First-principles data

Zr2TiS4Se2 in Cm / r2SCAN+D3(BJ) / E_f: -1.7 eV/atom
Ta3Mn2Ag in P4/mmm / PBEsol (remark: without LO-TO splitting) / highest Γ-point phonon frequency: 294 cm^-1